Computed values

| Formula | System | Theory | Remark | Reaction energy of the ligand's uptake [eV] |
|---|---|---|---|---|
| fluorinated α-Al2O3(0001), with 10.2 F per nm² | reaction Al* + F* + Ga(NMe2)3(g) → Al(NMe2)* + GaF(NMe2)2(g) at a top Al atom (originally bonded to 3 F and 3 O), in a rebuilt form of the surface, 1.37 nm² cell | r2SCAN+rVV10 | not checked against measurements; the starting site has a lower form; the surface has many rebuilt forms, and lower ones may exist | -0.67 |